DFT results

Crystal; Case; Method; Remark; Result
gaseous BeI; name: beryllium monoiodide; ωB97M-V without VV10//ωB97X-D3(BJ); -; dipole moment 0.84 D
gaseous PbH4; -; PBE0-D3(BJ); -; "dipole moment 0.01 D; highest occupied molecular orbital (HOMO) energy -8.91 eV; calculated E_LUMO − E_HOMO 8.10 eV; ZPE 64.3 kJ mol⁻¹; standard molar entropy S°_m(298 K) 238 J/(mol K); harmonic wavenumber of the strongest infrared band 1884 cm⁻¹"
gaseous InMe(O2CH); name: (formato)(methyl)indium; ωB97M-V without VV10//ωB97X-D3(BJ); -; dipole moment 1.12 D
gaseous AlMe(iPr); name: isopropyl(methyl)aluminium; ωB97M-V without VV10//ωB97X-D3(BJ); -; dipole moment 0.33 D
gaseous Zn(SiH3)(CH3); -; ωB97X-D3(BJ); -; dipole moment 0.99 D
gaseous [Hf(NEtMe)4]2; -; PBE0-D3(BJ); -; "dipole moment 0.00 D; highest occupied molecular orbital (HOMO) energy -5.26 eV; calculated E_LUMO − E_HOMO 4.98 eV; ZPE 2321.3 kJ mol⁻¹; standard molar entropy S°_m(298 K) 1146 J/(mol K); harmonic wavenumber of the strongest infrared band 2963 cm⁻¹"
gaseous Si(OMe)2; name: dimethoxosilicon; ωB97M-V without VV10//ωB97X-D3(BJ); -; dipole moment 1.70 D
gaseous Ta(allyl)Cl4; name: (allyl)tetrachlorotantalum; ωB97M-V without VV10//ωB97X-D3(BJ); -; dipole moment 3.00 D
gaseous GeMe3(NCO); -; PBE0-D3(BJ); -; "dipole moment 3.92 D; highest occupied molecular orbital (HOMO) energy -7.87 eV; calculated E_LUMO − E_HOMO 7.43 eV; ZPE 324.5 kJ mol⁻¹; standard molar entropy S°_m(298 K) 433 J/(mol K); harmonic wavenumber of the strongest infrared band 2359 cm⁻¹"
gaseous Mo(PhEt)2; PhEt: ethylbenzene; ωB97X-D3(BJ); -; dipole moment 0.42 D
isolated neutral Na–Sn atom pair; sign convention: + for a positive Sn end, state: lowest found; scalar-relativistic r2SCAN; -; "dipole moment with the atoms 1.2 Å apart -0.99 D; dipole moment with the atoms 1.3 Å apart -1.26 D; dipole moment with the atoms 1.4 Å apart -1.57 D; dipole moment with the atoms 1.5 Å apart -1.95 D; dipole moment with the atoms 1.6 Å apart -2.40 D; dipole moment with the atoms 1.8 Å apart -3.41 D"
gaseous CoI2; -; PBE0-D3(BJ); spin-orbit coupling is treated only roughly; "electric dipole moment 0.00 D; highest occupied molecular orbital energy -7.90 eV; calculated frontier orbital energy gap 4.06 eV; zero-point energy 3.6 kJ mol⁻¹; S° at 298 K 321 J/(mol K)"
gaseous Fe(chd)(CO)3; chd: 1,3-cyclohexadiene; PBE0-D3(BJ); -; "dipole moment 2.62 D; highest occupied molecular orbital (HOMO) energy -6.68 eV; calculated E_LUMO − E_HOMO 6.10 eV; ZPE 400.9 kJ mol⁻¹; standard molar entropy S°_m(298 K) 449 J/(mol K); harmonic wavenumber of the strongest infrared band 2093 cm⁻¹"
gaseous Rh((CH3)3CNH)(CO)2; -; ωB97X-D3(BJ); -; dipole moment 1.44 D
an isolated pair of neutral K and Nb atoms; lowest electronic state found, positive if the Nb end is positive; scalar-relativistic r2SCAN; -; "dipole moment with the atoms 1.2 Å apart 0.51 D; dipole moment with the atoms 1.3 Å apart 0.33 D; dipole moment with the atoms 1.4 Å apart -0.09 D; dipole moment with the atoms 1.5 Å apart -0.59 D; dipole moment with the atoms 1.6 Å apart -1.10 D; dipole moment with the atoms 1.8 Å apart -2.12 D"
gaseous [BH2(NEt2)]2; -; PBE0-D3(BJ); -; "dipole moment 0.03 D; highest occupied molecular orbital (HOMO) energy -7.34 eV; calculated E_LUMO − E_HOMO 7.17 eV; ZPE 867.0 kJ mol⁻¹; standard molar entropy S°_m(298 K) 480 J/(mol K); harmonic wavenumber of the strongest infrared band 2533 cm⁻¹"